Simulation summary

ordered LaAl0.5Ga0.5O3 (R-3) / PBEsol+SOC (remark: doubtful) / hole eff. mass (directional harmonic avg.) 1.611 mₑ
ordered YTlTe0.5S1.5 (Cm) / PBEsol / hole eff. mass (directional harmonic avg.) 0.537 mₑ / Voigt–Reuss–Hill shear modulus 24.84 GPa / E_Hill 62.69 GPa / highest Gamma-point phonon wavenumber of the calculated cell 255.3 cm⁻¹ / energy relative to the composition-weighted average of YTlTe2 and YTlS2 in their R-3m forms 15.00 meV per atom / Poisson's ratio (Voigt–Reuss–Hill average) 0.262